monoclinic HfO2 in P21/c, vacancy-Ti pair (VO–TiHf), charge +1, spin 1/2, on the O site with 3 Hf at a mean 2.08 Å, about C1 symmetry, nucleus: Hf with 7 O at 2.06 to 2.27 Å, 3.32 Å from the atom with the most spin by HSE06 (remark: hardly checked against measurements for such a metal; the isotropic part lacks core polarization) => Hf-177 isotropic HFCC 10.8 MHz, ¹⁷⁷Hf anisotropic hyperfine parameter b (A∥ = a + 2b) 0.40 MHz